Calculated properties

C9H7As3 [P-1], at 4 GPa by rVV10 (remark: without LO-TO splitting) => highest-frequency Γ mode without LO–TO splitting 3152 cm⁻¹
MgGa2SnN4 [Pmm2, orthorhombic] by DFT (PBEsol) (remark: without LO-TO splitting) => highest-frequency Γ mode without LO–TO splitting 677 cm⁻¹